Computed values

According to RPBE//rev-vdW-DF2, Zr(C2H5)I3 on the Al-terminated (110) surface of D0₂₃ ZrAl3 (remark: the same calculation in rev-vdW-DF2 missed its lab check) has a formation energy (against Zr(s), CH4(g), HI(g) and H2(g)) of -3.26 eV.
At the r2SCAN+rVV10//rev-vdW-DF2 level, CoCl adsorbed on Co/Si-terminated CoSi(100) precovered with 15.4 H per nm² (1.17 nm² cell) (remark: the same calculation in rev-vdW-DF2 missed its lab check on clean surfaces; the energy of spin polarization is rev-vdW-DF2's; the program warned about an electronic state; the slab's lower magnetic state isn't used) shows a formation energy (against Co(s), HCl(g) and H2(g)) of -0.29 eV and a change in adsorption energy from the clean surface (positive if weaker) of 0.38 eV.
At the RPBE//rev-vdW-DF2 level, C2H5 adsorbed on Mo(110) precovered with 10.7 CO per nm² (1.12 nm² cell) (remark: the same calculation in rev-vdW-DF2 missed its lab check on clean surfaces) shows a formation energy (against CH4(g) and H2(g)) of 3.33 eV and a change in adsorption energy from the clean surface (positive if weaker) of 2.00 eV.
According to HISS, an O vacancy close to the o-HfO2(100)/a-SiO2 heterointerface (5.8 Å into the orthorhombic HfO2 from interface 1, at a site bonded to 3 Hf, Fermi level at the VBM of orthorhombic HfO2, against O2 molecules) (remark: one site in one model; not checked against measurements) has a formation energy (charge +2) of -2.06 eV, a formation energy (charge +1) of 2.23 eV, a formation energy (charge 0) of 6.99 eV, a formation energy (charge -1) of 13.08 eV and a formation energy (charge -2) of 19.20 eV.
According to optB88-vdW//rev-vdW-DF2, AlH(iPr-amd) adsorbed on Al/Cu-terminated η2-CuAl(001) (axes b < c < a) (iPr-amd: N,N'-diisopropylacetamidinate) (remark: the same calculation in rev-vdW-DF2 missed its lab check) has a formation energy (against Al(s), CH4(g), NH3(g) and H2(g)) of 3.75 eV.
According to r2SCAN meta-GGA, a Ge vacancy near the interface of SiO2 on Ge(001) (0.8 Å into the Ge from interface 1, at a site bonded to 2 Ge + 2 O, Fermi level at the VBM of Ge, against Ge) (remark: one site in one model; the defect moves or rebonds away from this site; not converged with the cell's size; not checked against measurements) has a formation energy (charge -3) of 2.95 eV.
According to r2SCAN meta-GGA, O interstitial in amorphous In-Ga-Zn-O (In:Ga:Zn = 5:1:6) (at a site where it rests at charge 0 as a peroxide ion, with O bonded to In at 2.17 Å, Zn at 2.21 Å, In at 2.55 Å, and O bonded to In at 2.13 Å, In at 2.38 Å, In at 2.41 Å, Fermi level at the conduction band minimum, against ½O2) (remark: a learned potential made the glass; not checked against measurements, and a related check on crystals missed; one site in one model) has a formation energy (charge -2) of -1.06 eV.
At the r2SCAN+rVV10//rev-vdW-DF2 level, SiHCl2 adsorbed on Si-terminated TaSi2(10-12) precovered with 11.8 Si per nm² (1.53 nm² cell) (remark: the same calculation in rev-vdW-DF2 missed its lab check on clean surfaces) shows a formation energy (against HCl(g), SiH4(g) and H2(g)) of -2.66 eV.
At the r2SCAN meta-GGA level, an interface-adjacent H interstitial in the Al2O3/Al0.25Ga0.75N(0001) heterostructure (2.1 Å into amorphous Al2O3 from interface 2 (N face, (000-1), of Al0.25Ga0.75N against Al2O3), bonded to 1 O at charge +1 and to 2 Al at charge -1, EF at the Al0.25Ga0.75N VBM, vs. H2 molecules) (remark: one site in one model; not checked against measurements) shows a formation energy (charge +1) of -1.16 eV and a formation energy (charge 0) of 2.42 eV.
According to DD-PBE0, F_O in amorphous In-Zn oxide (In:Zn = 1:3) (former O site (originally 3 × Zn at 1.95/2.00/2.03 Å, 1 × In at 2.05 Å), EF at CB edge, vs. 1/2 F2 and 1/2 O2) (remark: a learned potential made the glass; not checked against measurements; one site in one model; includes a lasting rearrangement of the glass) has a formation energy (charge +1) of -0.86 eV.
According to optB88-vdW//rev-vdW-DF2, N(CH3)2 adsorbed on Ni/Si-terminated NiSi(010) (axes b < a < c) (remark: the same calculation in rev-vdW-DF2 missed its lab check) has a formation energy (against CH4(g), NH3(g) and H2(g)) of 0.63 eV.
According to HISS, N_O in amorphous Ga-Zn oxide (Ga:Zn = 2:1) (O site, d(O–Ga) = 1.80, 1.84 Å and d(O–Zn) = 2.13 Å in the pristine structure, EF = E_CBM, chemical potentials from ½N2 and ½O2) (remark: a learned potential made the glass; not checked against measurements, and a related check on crystals missed; one site in one model) has a formation energy (charge +1) of 6.32 eV and a formation energy (charge -1) of 2.65 eV.
At the RPBE//rev-vdW-DF2 level, SiH3SiH2 adsorbed on the Si-terminated (111) face of NiSi2 after preadsorption of 5.2 CH2CHCH2 species per nm² (A = 1.15 nm²) (remark: the same calculation in rev-vdW-DF2 missed its lab check on clean surfaces; the surface itself rearranges; the layer rearranges into a higher form than its reference, and a lower one may exist; the layer has a lower arrangement that the search missed; the search may have missed a lower arrangement of the layer) shows a formation energy (against SiH4(g) and H2(g)) of 1.24 eV and a change in adsorption energy from the clean surface (positive if weaker) of 1.39 eV.
At the HISS level, interstitial O near the interface of amorphous SiO2 on amorphous InGaZnO4 (model 2) (5.2 Å from interface 2 in a-InGaZnO4, bonded to 1 O for q = +2 and to 1 Si + 2 Zn for q = -2, EF at the VBM of a-InGaZnO4, relative to O2 molecules) (remark: one site in one model; its depth differs with its charge; not checked against measurements) shows a formation energy (charge +2) of -1.35 eV, a formation energy (charge +1) of -0.43 eV, a formation energy (charge -1) of 3.38 eV and a formation energy (charge -2) of 5.39 eV.
According to RPBE//rev-vdW-DF2, SiF3 on the (100) surface of iridium (remark: the same calculation in rev-vdW-DF2 missed its lab check) has a formation energy (against HF(g), SiH4(g) and H2(g)) of -4.32 eV.
At the RPBE//rev-vdW-DF2 level, the CCHCHCHCH ring adsorbed on Si/Ti-terminated Ti5Si3(0001) (remark: the same calculation in rev-vdW-DF2 missed its lab check; the program warned about an electronic state) shows a formation energy (against CH4(g) and H2(g)) of 5.99 eV.